DFT-LDA run on Mg3Sn, (0001)-oriented slab, thickness of about 10 Å, with substitution of the outermost Mg by Ag finished: work function φ = 4.7 eV
GGA-PBEsol run on Nb3CN2 (Immm), (001) surface, 14.1 Å film finished: work function φ = 3.4 eV
GGA-PBEsol run on PtNiSi2 (P4mm), (110) surface, 9.2 Å film finished: work function φ = 4.9 eV
GGA-PBE run on HfZr2CN2 (Imm2), (010) surface, 9.2 Å film finished: work function φ = 2.5 eV